Nb6Ni16Ge7 (Fm-3m): calculated and measured properties

### Lattice constant a
| source | value | notes |
|---|---|---|
| DFT (PBE) | 11.46 Å | calculated |
| expt. | 11.504 Å | Mg6Cu16Si7 type |
| expt. | 11.425 Å | Mg6Cu16Si7 type |